r2SCAN predicts that Cd₃Hg₂S₃Se₂ (R3m, No. 160) has a lattice constant a of 4.242 Å, a cell parameter along the c axis of 51.97 Å, a mass density of 6.105 g/cm3, a nearest-neighbor distance averaged over all atoms of 2.574 Å and a shortest interatomic distance d_min of 2.542 Å.
HSE06@PBE gives a sheet of PbSiCTe (R3m) (1 layer) (remark: doubtful) an EA of 3.6 eV.
As measured, ZnRh2O4 (Fd-3m) has a = 8.537 Å (spinel). PBE predicts that zinc rhodium oxide (ZnRh₂O₄) (Fd3̄m, No. 227) has a mass density of 6.959 g/cm3, a nearest-neighbor distance averaged over all atoms of 2.039 Å, a lattice constant a of 8.617 Å and an average bond length from Zn to its 4 closest atoms of 2.029 Å.
r2SCAN gives a MgCdZn₂O₄(010) slab (Amm2, No. 38) (8.0 Å film) a valence band maximum below the vacuum level of 5.1 eV.
r2SCAN predicts that the neutral S vacancy (V_S) in LiYS₂ (R3̄m, No. 166) (28-atom cell) has a calculated largest gap near EF of 2.193 eV and a calculated HOMO-LUMO energy gap ΔEHL of 0.158 eV.
PBEsol predicts that the (11-20) surface of AlV (P-6m2) (5.5 Å film) has an average DOS within approximately ±0.2 eV of the Fermi level of 1.119 states/eV per atom.
optB88-vdW predicts that a neutral Te antisite on the Se site (Te_Se) in Li₂Cu₂SeTe (P4mm, No. 99) (24-atom cell) has a calculated largest gap near EF of 0.752 eV and a calculated HOMO-LUMO energy gap ΔEHL of 0.752 eV.
PBE gives a WMoGe₂Si₂(010) slab (Cmmm, No. 65) (16.2 Å film) an E_surf of 1.7 J/m².
r2SCAN predicts that a L10 PdPt(110) slab (17.5 Å film) has an E_vac − EF of 5.4 eV.
MEAM (force field) predicts that MnFe₂Ni₃ (P2/m, No. 10) has a bulk modulus of 172 GPa.
PBE gives RuFe₂ (Fmmm, No. 69) (remark: without LO-TO splitting) an ω_max(Γ) of 273 cm^-1.
rev-vdW-DF2 predicts that a neutral Mo antisite on the S site (Mo_S) (site 1 of 3) in Mo₄S₃Se₄Te (P3m1, No. 156) (36-atom cell) has a total magnetization of the cell of 1.988 μB and a largest single-site spin moment (m_max) of 1.315 μB.
LDA predicts that CSi₃ (P3m1, No. 156) (remark: doubtful) has an average DOS within approximately ±0.4 eV of the Fermi level of 0.142 states/eV per atom.
revTPSS predicts that a neutral Pb-on-Sn antisite in PbSnSeTe (R3m) (28-atom cell, from the pure elements) (remark: doubtful: it includes the strain energy of another functional's geometry) has a defect formation enthalpy ΔHf of -0.1 eV.
PBEsol gives a Nb substitutional on Zr (Nb_Zr) (site 2 of 2) in HfZrH₄ (Imma, No. 74) (1 in 4) an average DOS within approximately ±0.4 eV of the Fermi level of 0.296 states/eV per atom.
PBE gives a (010) film of CoMnP2 (about 10 Å thick (on the ordered crystal's own axes), with Sb for the outermost P) an average DOS within approximately ±0.2 eV of the Fermi level of 0.806 states/eV per atom, a DOS spin polarization near EF of -33.97 % and a largest single-site spin moment (m_max) of 2.560 μB.
In experiments on SiO2 (P42/mnm), the formation enthalpy is -874.4 kJ/mol (stishovite, 298 K). r2SCAN gives rutile-type silica (remark: doubtful: it includes the strain energy of another functional's geometry) a ΔEf of -2.9 eV atom⁻¹.
WC+SOC gives an ultrathin sheet of TaWS₄ (Pmma, No. 51) (1 layer) an average DOS within approximately ±0.2 eV of the Fermi level of 0.433 states/eV per atom.
In experiments on bulk GaAs (sphalerite, F-43m), the band gap is 1.42 eV (298 K). PBEsol+D3(BJ) gives a ZB gallium arsenide(110) slab (6.0 Å film) a calculated band-gap energy of 0.3 eV.
r2SCAN gives a PtSn₄(001) slab (Ccce, No. 68) (13.1 Å film) (remark: doubtful: it includes the strain energy of another functional's geometry) an E_surf of 0.6 J/m².
Stillinger-Weber (force field) predicts that Zn₅S₂Se₂Te (I4̄m2, No. 119) has a G_Hill of 30.49 GPa, a Young's modulus (Voigt–Reuss–Hill average) of 81.64 GPa, a single-crystal elastic constant C11 of 143.5 GPa, a single-crystal elastic constant C12 of 55.36 GPa, a single-crystal elastic constant C13 of 65.05 GPa and a single-crystal elastic constant C33 of 106.4 GPa.
rev-vdW-DF2 gives Sb substituting for Te (site 2 of 4) in WMo3Te8 (P-6m2) (12.5% Sb) a lattice constant a of 3.511 Å, a cell parameter along the c axis of 28.05 Å, an average distance from the dopant site to its 3 nearest neighbors of 2.797 Å and a volume change per atom of -1.699 %.
SCAN predicts that a B20 cobalt monosilicide(001) slab (P2₁3, No. 198) (11.0 Å film) (remark: doubtful: it includes the strain energy of another functional's geometry) has an E_surf of 2.2 J/m².
LDA gives an ultrathin sheet of lead bromide (PbBr₂) a valence band maximum below the vacuum level of 7.0 eV.